First-principles data

At the r2SCAN level, Pb3SnS4 in Pmn2_1 shows a heat of formation of -0.61 eV/atom.

According to r2SCAN+D3(BJ), HgSbAs in R3m has a heat of formation of 0.06 eV/atom.

At the MACE-MPA-0 (machine-learned potential) level, TiFePtZn in F-43m shows a heat of formation of -0.47 eV/atom.

At the r2SCAN level, Y6ScAlN8 in P2/m shows a heat of formation of -1.86 eV/atom.